Calculations on HfTiS2Se2 [Pm] with PBE+D3(BJ) yield an a-axis length of 5.824 angstrom, a b of 3.545 angstrom, a unit-cell parameter c of 6.137 angstrom, a density of 5.878 g/cm³, an average distance from each atom to its closest neighbor of 2.491 angstrom and a cell angle beta (conventional cell) of 90.07 deg.

With r2SCAN meta-GGA, we obtain for tetragonal Pd6ZnPb [P4/mmm, no. 123] an a-axis length of 5.674 angstrom and a unit-cell parameter c of 3.931 angstrom.

With DFT (PBE), we obtain for orthorhombic ordered W0.5Mo0.5 [Cmmm, no. 65] an a-axis length of 3.167 angstrom, a b of 4.487 angstrom, a unit-cell parameter c of 4.486 angstrom, a density of 14.57 g/cm³, an average distance from each atom to its closest neighbor of 2.746 angstrom and a smallest interatomic separation of 2.746 angstrom.

Calculations on rhombohedral Hf5Zr2N7 [R-3m, no. 166] with DFT (PBE) yield an a-axis length of 3.218 angstrom and a unit-cell parameter c of 55.44 angstrom.